DFT results

[PET-OMat-S (machine-learned potential)] monoclinic K₂In₂S₃Te [C2, #5] (remark: without LO-TO splitting): highest phonon wavenumber at q = 0 (without LO–TO splitting) = 317 cm-1
[PBEsol] tetragonal Ta₄Ni [I4/m, #87] (remark: without LO-TO splitting): highest phonon wavenumber at q = 0 (without LO–TO splitting) = 186 cm-1
[SevenNet-l3i5 (machine-learned potential)] hexagonal TmNiGe [P6₃/mmc, #194] (remark: without LO-TO splitting): highest phonon wavenumber at q = 0 (without LO–TO splitting) = 227 cm-1
[SevenNet-l3i5 (machine-learned potential)] monoclinic Be₂Si₂PAs₃ [C2, #5] (remark: without LO-TO splitting): highest phonon wavenumber at q = 0 (without LO–TO splitting) = 556 cm-1
[SevenNet-l3i5 (machine-learned potential)] Sc3SbO3 [C2/m] (remark: without LO-TO splitting): highest phonon wavenumber at q = 0 (without LO–TO splitting) = 477 cm-1
[rev-vdW-DF2] monoclinic InSeBr [P2₁/m, #11] (remark: without LO-TO splitting): highest phonon wavenumber at q = 0 (without LO–TO splitting) = 213 cm-1
[PET-OMat-S (machine-learned potential)] TaFe2Al [P4/mmm], on the lattice of VFe2Al (remark: without LO-TO splitting): highest phonon wavenumber at q = 0 (without LO–TO splitting) = 434 cm-1
[PBEsol] cubic LaAlO₃ [Pm3̄m, #221] (remark: without LO-TO splitting): highest phonon wavenumber at q = 0 (without LO–TO splitting) = 680 cm-1
[PET-OMat-S (machine-learned potential)] trigonal Mn₂FePt₉ [P3̄m1, #164] (remark: without LO-TO splitting): highest phonon wavenumber at q = 0 (without LO–TO splitting) = 199 cm-1
[MACE-MPA-0 (machine-learned potential)] monoclinic GaAl₆NSb₆ [Cm, #8] (remark: without LO-TO splitting): highest phonon wavenumber at q = 0 (without LO–TO splitting) = 629 cm-1
[MACE-MPA-0 (machine-learned potential)] monoclinic CdGa₄S₇ [C2/c, #15] (remark: without LO-TO splitting): highest phonon wavenumber at q = 0 (without LO–TO splitting) = 373 cm-1
[r²SCAN] Sr2GaP2O8F2 [P21/c], -0.75% biaxial strain in the (001) plane (remark: without LO-TO splitting): highest phonon wavenumber at q = 0 (without LO–TO splitting) = 1071 cm-1
[PBEsol] tetragonal RuNiSi [P4/nmm, #129] (remark: without LO-TO splitting): highest phonon wavenumber at q = 0 (without LO–TO splitting) = 420 cm-1
[CAM-B3LYP] cubic Mg₆TiO₈ [Fm3̄m, #225], uniaxially strained by +2% along [001], zero transverse strain (remark: without LO-TO splitting): highest phonon wavenumber at q = 0 (without LO–TO splitting) = 695 cm-1
[MACE-MPA-0 (machine-learned potential)] rhombohedral ZrTa₂CrC₄ [R3m, #160] (remark: without LO-TO splitting): highest phonon wavenumber at q = 0 (without LO–TO splitting) = 677 cm-1
[MACE-MPA-0+D3(BJ) (machine-learned potential)] CaAu2GeS2Se2 [C2] (remark: without LO-TO splitting): highest phonon wavenumber at q = 0 (without LO–TO splitting) = 335 cm-1
[PET-OMat-S (machine-learned potential)] monoclinic CoMoSe₄ [P2/c, #13] (remark: without LO-TO splitting): highest phonon wavenumber at q = 0 (without LO–TO splitting) = 277 cm-1
[MACE-MPA-0 (machine-learned potential)] monoclinic NdBiO₂Te [P2₁/m, #11] (remark: without LO-TO splitting): highest phonon wavenumber at q = 0 (without LO–TO splitting) = 423 cm-1
[PET-MAD-S 1.6 (machine-learned potential)] monoclinic Cu₂HgSiSSe₃ [Cm, #8] (remark: without LO-TO splitting): highest phonon wavenumber at q = 0 (without LO–TO splitting) = 448 cm-1
[MACE-MPA-0 (machine-learned potential)] tetragonal Nb₂Fe₂In [P4/mbm, #127] (remark: without LO-TO splitting): highest phonon wavenumber at q = 0 (without LO–TO splitting) = 175 cm-1
[MACE-MPA-0 (machine-learned potential)] tetragonal Ti₄Ag₃AuCd₈ [I4/mmm, #139] (remark: without LO-TO splitting): highest phonon wavenumber at q = 0 (without LO–TO splitting) = 176 cm-1
[SevenNet-l3i5 (machine-learned potential)] tetragonal MnCo₃Al₂ [P4/mmm, #123] (remark: without LO-TO splitting): highest phonon wavenumber at q = 0 (without LO–TO splitting) = 393 cm-1
[PBEsol] cubic Sn₃ZrO [Pm3̄m, #221] (remark: without LO-TO splitting): highest phonon wavenumber at q = 0 (without LO–TO splitting) = 224 cm-1
[PBEsol] tetragonal W₃NP [I4/mcm, #140] (remark: without LO-TO splitting): highest phonon wavenumber at q = 0 (without LO–TO splitting) = 750 cm-1
[EAM (force field)] orthorhombic Fe₅PdPt₆ [Immm, #71] (remark: without LO-TO splitting): highest phonon wavenumber at q = 0 (without LO–TO splitting) = 231 cm-1
[EAM (force field)] Ta3Co5 [Cmmm] (remark: doubtful: it relaxed to a cell whose proportions differ from the given one's by over 8%; without LO-TO splitting): highest phonon wavenumber at q = 0 (without LO–TO splitting) = 275 cm-1
[PET-MAD-S 1.6 (machine-learned potential)] orthorhombic TiInSn [Cmcm, #63] (remark: without LO-TO splitting): highest phonon wavenumber at q = 0 (without LO–TO splitting) = 226 cm-1
[SevenNet-l3i5 (machine-learned potential)] trigonal Sn₃Zn₃Se₅Te [P3m1, #156] (remark: without LO-TO splitting): highest phonon wavenumber at q = 0 (without LO–TO splitting) = 198 cm-1
[PET-OMat-S (machine-learned potential)] AgAu5Ga2Bi2 [P3m1] (remark: without LO-TO splitting): highest phonon wavenumber at q = 0 (without LO–TO splitting) = 167 cm-1
[SevenNet-l3i5 (machine-learned potential)] monoclinic InSbSeTe₂ [C2, #5] (remark: without LO-TO splitting): highest phonon wavenumber at q = 0 (without LO–TO splitting) = 187 cm-1
[PET-OMat-S (machine-learned potential)] orthorhombic Cu₃Pb [Pmmn, #59] (remark: without LO-TO splitting): highest phonon wavenumber at q = 0 (without LO–TO splitting) = 211 cm-1
[PBEsol] tetragonal Al₃PAs₂ [I4̄m2, #119], in the unit cell of Ga₃PAs₂ (remark: without LO-TO splitting): highest phonon wavenumber at q = 0 (without LO–TO splitting) = 429 cm-1